A surface Cu atom (bonded to 8 Cu, and to Cl of the adsorbate; 0.1 Å above the adsorbate-free surface's top heavy atom) beside intact adsorbed SiMe3Cl on adsorbate-free Cu(100) (coverage 0.99 × 10¹⁴ cm⁻²) was studied in r²SCAN ΔSCF on r²SCAN+rVV10 geometries (remark: its lab check passed, but had no case like this), where its Cu 2p3/2 binding energy (referenced to the Fermi level, calibrated to one measured line) equals 932.49 eV, its Cu 2p3/2 BE shift from the substrate signal equals -0.31 eV, its initial-state component of the Cu 2p3/2 binding energy shift with respect to the substrate line equals -0.59 eV and its Cu 2p3/2 core-level shift from the substrate line (final-state part only) equals 0.28 eV.